Computed values

Calculations on a Be atom occupying a Si lattice site in titanium silicocarbide (Ti3SiC2) in P63/mmc with RPBE on r2SCAN geometries (remark: not checked against measurements) yield a heat of solution of beryllium (references: bulk Be and bulk Si) of 1.15 eV.

Calculations on a surface N atom (bonded to 3 H and Al; donating 2 H bonds to F, donating an H bond to N; 0.1 Å above the adsorbate-free surface's top heavy atom) beside intact adsorbed WF6 on (10-10) surface of AlN with one NH2 group bound to each outermost aluminum atom and one hydrogen atom to each outermost nitrogen atom (at a coverage of 1.08/nm²) with r2SCAN ΔSCF on r2SCAN+rVV10 geometries (remark: its lab check passed, but had no case like this; at best metastable, as a reacted form is lower; a bond of the surface opens) yield a N 1s core ionization energy (relative to the vacuum level of the surface with no adsorbate, calibrated using one experimental peak) of 404.21 eV, a N 1s CLS relative to the substrate component of 3.35 eV, an initial-state term of ΔE_B(N 1s) relative to the substrate line of 1.89 eV and a N 1s core-level shift from the substrate line (final-state part only) of 1.46 eV.

Calculations on interstitial O near the interface of SiO2 on Si(111) (5.6 Å into the amorphous SiO2 from interface 2, bonded to 2 Si at charge 0, bonded to 2 Si at charge -2) with HISS (remark: one site in one model; a metastable level in HSE06; the defect moves or rebonds away from this site; its depth differs with its charge; the same calculation in HSE06 missed its lab check) yield a thermodynamic charge-state transition energy (-1/-2) from the top of the silicon valence band of 0.12 eV.

Calculations on an In atom (bonded to 6 O; 3.92 Å from the defect) at an O vacancy with one H 2.9 Å away (charge -1; as H on metal; the missing O was bonded to 2 In and 2 Ga; the metals nearest to the vacant site are Zn at 0.9 Å, In at 2.2 Å, In at 2.4 Å, Ga at 2.6 Å and Zn at 3.4 Å) in amorphous In-Ga-Zn oxide (In:Ga:Zn = 2:3:1) with r2SCAN meta-GGA (remark: such values missed their lab check, which had only other elements; a learned potential made the glass; metals trap two of the electrons, and in HSE06 such forms are almost never as stable as charge +1) yield a ¹¹⁵In quadrupolar coupling constant C_Q of -135 MHz and a quadrupolar asymmetry parameter η_Q of 0.62.